First-principles data

With r2SCAN, we obtain for Y<sub>2</sub>Ir<sub>3</sub>ZnGe<sub>4</sub> in P-4m2 a Fermi-level DOS projected onto Y 4d orbitals (per eV per Y atom) of 0.60, a Fermi-level DOS projected onto Ir 5d orbitals (per eV per Ir atom) of 0.56, a Fermi-level DOS projected onto Zn 3d orbitals (per eV per Zn atom) of 0.019, a Fermi-level DOS projected onto Ge 4s orbitals (per eV per Ge atom) of 0.025 and a Fermi-level DOS projected onto Ge 4p orbitals (per eV per Ge atom) of 0.32.
With r2SCAN, we obtain for V<sub>2</sub>Pt<sub>9</sub>Zn in P4/mmm a Fermi-level DOS projected onto V 3d orbitals (per eV per V atom) of 0.83, a Fermi-level DOS projected onto Pt 5d orbitals (per eV per Pt atom) of 0.71 and a Fermi-level DOS projected onto Zn 3d orbitals (per eV per Zn atom) of 0.005.
Calculations on FePt5 in P-62m with r2SCAN yield a Fermi-level DOS projected onto Fe 3d orbitals (per eV per Fe atom) of 0.35 and a Fermi-level DOS projected onto Pt 5d orbitals (per eV per Pt atom) of 0.66.
With r2SCAN, we obtain for CrFeB<sub>3</sub> in Cmcm a Fermi-level DOS projected onto Cr 3d orbitals (per eV per Cr atom) of 0.76, a Fermi-level DOS projected onto Fe 3d orbitals (per eV per Fe atom) of 0.53 and a Fermi-level DOS projected onto B 2p orbitals (per eV per B atom) of 0.055.